Compound  Case  Theory  Remark  Transition-state level, with the zero of energy at the separated reactants [eV]  Activation barrier from the adsorbed state [eV]  Transition-state energy difference between the inhibited and uninhibited surfaces (inhibited − uninhibited, each at its best site) [eV]
bare Mo(110)  reaction Ru(EtCp)2 → Ru(EtCp)* + EtCp* (Ru(EtCp)2 = bis(ethylcyclopentadienyl)ruthenium) at a full inhibitor layer of butylphosphonic acid (bound by BuPO3H2 → PC4H10O3* + ½ H2; 5.9 per nm²), 1.54 nm² cell  optB88-vdW//r²SCAN+rVV10  not checked against measurements; a structure isn't fully relaxed; a surface atom is drawn up, over an unknown barrier; from a constrained structure, not a true saddle; its electronic state is in doubt  8.58  9.27  10.76